Calculations on ZrNiPdAl in P63mc with r2SCAN yield a Fermi-level DOS projected onto Zr 4d orbitals (per eV per Zr atom) of 1.02, a Fermi-level DOS projected onto Ni 3d orbitals (per eV per Ni atom) of 0.37, a Fermi-level DOS projected onto Pd 4d orbitals (per eV per Pd atom) of 0.19 and a Fermi-level DOS projected onto Al 3p orbitals (per eV per Al atom) of 0.81.
Calculations on La5Fe3Al2 in I213 with r2SCAN yield a Fermi-level DOS projected onto La 5d orbitals (per eV per La atom) of 0.64, a Fermi-level DOS projected onto La 4f orbitals (per eV per La atom) of 0.085, a Fermi-level DOS projected onto Fe 3d orbitals (per eV per Fe atom) of 0.81 and a Fermi-level DOS projected onto Al 3p orbitals (per eV per Al atom) of 0.38.